* GaAl<sub>3</sub>N<sub>3</sub>As (space group Pm): AM05 volume 13.2 A^3/atom